DFT results

an isolated pair of neutral Sc and As atoms, lowest electronic state found, relative to the separate atoms / scalar-relativistic LDA (remark: not checked against measurements) / interaction energy at a separation of 0.6 Å: 671.1 eV / interaction energy at a separation of 0.7 Å: 404.4 eV / interaction energy at a separation of 0.8 Å: 257.3 eV / interaction energy at a separation of 0.9 Å: 166.0 eV / interaction energy at a separation of 1 Å: 106.6 eV / interaction energy at a separation of 1.1 Å: 68.24 eV